DFT results

Task: estimate the ωB97M-V//r²SCAN+rVV10 result for Sn(NMe2)4 adsorbed on Ge(100)-(2×1), with one H on each dimer atom (coverage 0.78 per nm², reacted: SnC8H25N4 (with H from the surface, on Ge)) (remark: not checked against measurements; other products may be lower).
Answer: adsorption energy of the reacted state relative to the gas-phase molecule (negative if exothermic) -1.63 eV

Q: What does scalar-relativistic LDA give for an isolated Re⁰–Tl⁰ atom pair (lowest-energy electronic solution found, vs. two non-interacting atoms) (remark: not checked against measurements)?
A: The interaction potential at an internuclear distance of 1 Å is 340.8 eV and the interaction potential at an internuclear distance of 1.1 Å is 216.0 eV.

Task: estimate the r2SCAN result for palladium substituting for oxygen in tetragonal IrO₂ in No. 136 (remark: not checked against measurements).
Answer: dissolution energy of Pd with bulk Pd and O₂ as reference states 6.28 eV

Q: What does B3LYP-D4/C-PCM give for the second transition state in the aqueous oxidation of the In-As bond of In(OH)2(H2O)-AsH2 (a cluster model of InAs) by H2O2 (no further explicit waters, etchant at 1 mol/L, multistep oxidation; at this point: 2 H transfers)?
A: The In(central)–As(leaving) bond length is 2.640 Å and the imaginary frequency magnitude is 1147 cm^-1.

Task: estimate the r2SCAN result for an In atom (bonded to 5 O; 3.96 Å from the defect) at an O vacancy (charge +2; the missing O was bonded to 1 In and 2 Ga; nearest metals Ga at 1.7 Å, In at 2.4 Å, Ga at 2.9 Å, Ga at 3.0 Å and In at 3.4 Å) in amorphous phase of In-Ga-Zn-O with 3:2:1 cation stoichiometry (remark: not checked against measurements; a learned potential made the glass; includes a lasting rearrangement of the glass; without the cell's charged background, about 0.2 eV higher per unit of positive charge; with the core hole its sign may differ).
Answer: initial-state In 1s core-level binding energy shift relative to the In average in the defect-free film 0.47 eV and In 1s binding energy shift in the initial-state approximation, relative to the same atom without the defect 0.14 eV

Q: What does RPBE//rev-vdW-DF2 give for the reaction Ir(CH2CHCH2)(CO)3* → Ir(CH2CHCH2)(CO)2* + CO* on Ir(111) precovered with 7.4 O per nm² (1.61 nm² cell) (remark: a ligand is bound by another atom than usual; an adsorbed state may be short-lived)?
A: The intrinsic activation energy of the surface step, from the adsorbed reactant is 0.02 eV.

Q: What does HSE06 on r²SCAN geometries give for an O atom (bonded to 1 In, 1 Ga and 2 Zn; 2.68 Å from the defect) at an O vacancy (charge +2; the missing O was bonded to 1 In, 1 Ga and 1 Zn; nearest metals In at 2.2 Å, Ga at 2.3 Å, Zn at 2.4 Å, Zn at 3.2 Å and Zn at 3.3 Å) in amorphous phase of In-Ga-Zn-O with 1:1:2 cation stoichiometry (remark: such values missed their lab check; a learned potential made the glass)?
A: The ¹⁷O quadrupole coupling constant (C_Q) is -2.60 MHz.

Task: estimate the r²SCAN+rVV10 result for the band of the Ti-Cl stretch of Cl bonded to Mo and Ti (one mode per cell) at the reacting site after the step TiCl2* → TiCl* + Cl* (earlier: TiCl4 dissociates at its bond to Cl, then the fragment gives Cl to the face) on bare molybdenum (110) substrate (simulation cell of 1.1 nm²) (remark: not checked against measurements; the product may have lower forms).
Answer: infrared intensity per cell for polarization perpendicular to the surface 4.8 km/mol

Q: What does PBEsol on HSE06 geometries give for palladium substituting for zinc in B4 ZnO (charge +2, spin 1, about C3v symmetry, nucleus: Zn with 4 O at 1.94 to 2.01 Å, 3.37 Å from the atom with the most spin, mean of 6 alike) (remark: the isotropic part lacks core polarization)?
A: The ⁶⁷Zn isotropic hyperfine interaction A_iso is -2.07 MHz and the axial component (A∥ − A_iso)/2 of the ⁶⁷Zn hyperfine tensor is 1.02 MHz.

Task: estimate the HSE06 result for O on N's site with added H near the interface of Al2O3 on GaN(0001) (distance from interface 1 4.1 Å, within GaN, (0001) Ga-face in contact with Al₂O₃) (remark: one site in one model).
Answer: net spin polarization N↑ − N↓ in charge state +1 1 Bohr magnetons and highest Hirshfeld atomic spin density, on Ga, q = +1 0.28 Bohr magnetons

Q: What does HSE06 give for oxygen vacancy in amorphous gallium–tin oxide (Ga:Sn atomic ratio 1:1) (average over sites) (remark: a learned potential made the glass; probably too shallow; leaves out levels buried in the valence band, so may be too shallow; some of its traps are shallow in r2SCAN, and may ionise in a larger cell)?
A: The occupied Kohn–Sham defect level relative to the CBM, q = 0 is -1.69 eV.

Task: estimate the PBEsol result for the band of the bend of OH bonded to Hf (mixed with the torsion of OH bonded to Si; one mode per cell) at the reacting site after the step Hf-O-H* + ZrCl4 → Hf-O-ZrCl3* + HCl (earlier: HfCl4 binds at O-H and loses Cl as HCl, then H2O replaces the grafted group's Cl with OH, releasing HCl (three times)) on hydroxylated (101) face of α-cristobalite SiO₂ with 4.9 OH nm⁻² present as single silanols (simulation cell of 1.6 nm²) (remark: not checked against measurements; the product may have lower forms).
Answer: infrared intensity per cell for polarization perpendicular to the surface 8.7 km/mol

Q: What does r2SCAN give for Sn at the Rh(111)/β-Si₃N₄(0001) coincidence interface (most compressed Rh site substituted (one solute per 1.56 nm²), 25:3 commensurate cells, misorientation 30°, Si₃N₄ strains 2% and 2%) (remark: not checked against measurements; an idealized interface, with no sites tried inside the Si3N4)?
A: The segregation energy ΔE_seg from a bulk Rh substitutional site (negative if bound) is 0.43 eV.

Task: estimate the LAK on r²SCAN geometries result for an O atom (bonded to 2 In, 1 Ga and 1 Zn; 2.47 Å from the defect) at an O vacancy with one H 3.0 Å away (charge -1; as H on metal; the missing O was bonded to 1 Ga and 2 Zn; the metals nearest to the vacant site are Ga at 1.6 Å, Zn at 1.7 Å, Zn at 2.0 Å, Zn at 3.0 Å and Zn at 3.2 Å) in amorphous phase of In-Ga-Zn-O with 5:1:3 cation stoichiometry (remark: such values missed their lab check; a learned potential made the glass; it may ionize in a larger cell; metals trap two of the electrons, and in HSE06 such forms are almost never as stable as charge +1).
Answer: ¹⁷O quadrupole coupling constant (C_Q) -2.67 MHz

Q: What does B2GP-PLYP-D3(BJ)//ωB97X-D3(BJ) give for gaseous Fe(C2Me2)(CO)4 (name: (2-butyne)tetracarbonyliron) (remark: not checked against measurements; the double hybrid and the other functionals disagree)?
A: The first vertical ionization energy is 9.01 eV and the AIE is 8.44 eV.

Task: estimate the r²SCAN+rVV10 result for 4-layer GaSe with AbbA CaaC AccA CaaC stacking (anion positions in capital letters, lowest atomic plane first).
Answer: perpendicular separation of neighbouring atomic planes across the gap between layers 1 and 2 from the bottom 3.302 Å, perpendicular separation of neighbouring atomic planes across the gap between layers 2 and 3 from the bottom 3.322 Å and perpendicular separation of neighbouring atomic planes across the gap between layers 3 and 4 from the bottom 3.322 Å

Task: estimate the LAK on r²SCAN geometries result for SiC (polytype 3C, space group F-43m, dopant Be, Si-site dopant occupancy 6.25%, concentration 3.0×10²¹ cm⁻³) (ordered neutral dopants, r2SCAN lattice parameters of the pristine host, site symmetry -43m, spin-orbit coupling neglected) (remark: the same calculation in HSE06 missed its lab check; another form is close in energy, and other methods may prefer it).
Answer: hole optical mass from rigid-band filling of the pure host to the same carrier concentration 0.768 m_e and unscreened Drude plasma frequency of the pure host with equivalent rigid-band hole doping 3.30 eV

Task: estimate the r²SCAN+rVV10 result for a (111) superlattice of rock-salt MgO and BeO (4 and 2 cation planes in turn, stress-free, space group P21/m, pseudocubic axes a ≤ b ≤ c) (remark: not checked against measurements).
Answer: lattice constant a 3.975 Å, length of lattice vector b 3.975 Å, lattice constant c 4.418 Å, unit-cell volume per formula unit (V/Z) 17.44 Å3 and largest absolute difference between a cell angle and 90° 2.3 °

Task: estimate the PBEsol on r²SCAN geometries result for Re on Al's site in TiAl3 in I4/mmm (the lowest of the inequivalent sites, rich limits set by the pure elements or spontaneous vacancies, ignoring other compounds) (remark: not checked against measurements).
Answer: solution energy of Re under Ti-rich conditions, relative to bulk Re 0.46 eV and solution energy of Re under Al-rich conditions, relative to bulk Re 1.00 eV

Q: What does LC-ωPBE-D3(BJ)/SMD//B3LYP-D4 with no outer waters and a literature proton hydration energy give for the solution equilibrium [Mn(C₂H₃O₂)(H₂O)₄]^+ + H₂O <=> [Mn(C₂H₃O₂)(OH)(H₂O)₄] + H^+ (water as solvent) (ligand, in any protonation state: acetate) (remark: the same calculation in ωB97M-V/SMD missed its lab check; the method's mean absolute error on like measurements is 4.1 log units)?
A: The acidity constant pK_a at 25 °C is 15.4.

Task: estimate the optB88-vdW//rev-vdW-DF2 result for O₂ on Al-terminated NiAl(100) (remark: the same calculation in rev-vdW-DF2 missed its lab check on binding energies; some starts fell apart, so it may be short-lived).
Answer: harmonic-oscillator adsorption free energy at 10 Pa, 200 °C -2.91 eV, harmonic-oscillator adsorption free energy at 10 Pa, 300 °C -2.67 eV and harmonic-oscillator adsorption free energy at 10 Pa, 400 °C -2.44 eV

Q: What does ωB97X-D3(BJ) give for the transition state of the gas-phase protolysis Al(CH3CH(CH3)O)(CH3O)(CH3) + CH3OH → Al(CH3CH(CH3)O)(CH3O)2 + CH4 (reaction path with spin multiplicity 1)?
A: The Al-C distance (breaking bond) is 2.12 Å, the Mayer bond order of the scissile aluminum–carbon bond is 0.70, the H-O distance (breaking bond) is 1.20 Å, the Mayer bond order of the scissile hydrogen–oxygen bond is 0.45, the r_Al–O (forming bond) is 1.84 Å and the forming-bond Al-O Mayer BO is 0.68.

Q: What does rev-vdW-DF2 give for an ordered monolayer of the amine C10H6F17N (R-NH2 → RNH2*, R = 1H,1H,2H,2H-perfluorodecyl) on bare θ-TaN(0001), ending in Ta (3.84 molecules per nm², 2 per cell) (remark: this kind of calculation missed its lab check)?
A: The molecular layer thickness, taken as the vertical distance from the uncoated surface's top atom to the layer's top atom, H not counted is 15.5 Å.

Task: estimate the RPBE result for the bromine interstitial in cubic Ni in No. 225 (ferromagnetic, most stable site, Br next to 6 Ni, host Ni displaced off the lattice sites, Br taken from Br2 gas) (remark: not checked against measurements; the small cell strains the interstitial, raising its energy).
Answer: dissolution energy neglecting zero-point vibrations 6.23 eV and dissolution energy including zero-point vibrational energy 6.27 eV